Computed values

DFT (r2SCAN) gives CsY4SnS4 (R-3m) a net magnetic moment of 0.0 μB per atom. DFT (PBEsol) gives Os3SiTi2 (Cmmm, orthorhombic) a density of 14.00 g/cm³, an energy above competing phases of 19 meV/atom and a states at Fermi level of 0.12 per eV per atom.